{"compound": "BaLaAgS₃ (barium lanthanum silver sulfide)", "space_group": "Pnma", "method": "r2SCAN+rVV10", "band centre from the valence band top (filled shells, La 4f) [eV]": -1.10, "electrons per atom (filled shells, S 3p)": 5.0, "band centre from the valence band top (filled shells, S 3p) [eV]": -1.82}
{"compound": "GaTa4Te6Se2", "space_group": "Imm2", "method": "r2SCAN+rVV10", "band centre from the valence band top (filled shells, Te 5s) [eV]": -11.62, "electrons per atom (filled shells, Te 5p)": 4.3, "band centre from the valence band top (filled shells, Te 5p) [eV]": -3.18, "electrons per atom (filled shells, Se 4p)": 4.3, "band centre from the valence band top (filled shells, Se 4p) [eV]": -3.71}
{"compound": "LaCuSnSe₃ (lanthanum copper tin selenide)", "space_group": "Cmcm", "method": "r2SCAN+rVV10", "band centre from the valence band top (filled shells, Sn 5s) [eV]": -5.84, "electrons per atom (filled shells, Sn 5p)": 1.6, "electrons per atom (filled shells, Se 4p)": 4.6, "band centre from the valence band top (filled shells, Se 4p) [eV]": -2.68}
{"compound": "Cu₂PuI₈ (copper plutonium iodide)", "space_group": "C2/m", "method": "r2SCAN+U+rVV10", "band centre from the valence band top (filled shells, I 5p) [eV]": -1.88}
{"compound": "Ba₂LuInSe₅ (barium lutetium indium selenide)", "space_group": "Cmc2₁", "method": "r2SCAN+rVV10", "band centre from the valence band top (filled shells, In 5s) [eV]": -5.99, "electrons per atom (filled shells, In 5p)": 1.6, "electrons per atom (filled shells, Se 4p)": 4.9, "band centre from the valence band top (filled shells, Se 4p) [eV]": -1.67}
{"compound": "Ge2SeS", "space_group": "P21/m", "method": "r2SCAN+rVV10", "band centre from the valence band top (filled shells, S 3p) [eV]": -3.57}
{"compound": "Cs₂KLaBr₆ (cesium potassium lanthanum bromide)", "space_group": "P2₁/c", "method": "r2SCAN+rVV10", "band centre from the valence band top (filled shells, La 4f) [eV]": -0.39, "electrons per atom (filled shells, Br 4p)": 5.6, "band centre from the valence band top (filled shells, Br 4p) [eV]": -0.65}
{"compound": "CH₂ClI", "space_group": "Pna2₁", "method": "r2SCAN+rVV10", "band centre from the valence band top (filled shells, Cl 3p) [eV]": -2.78}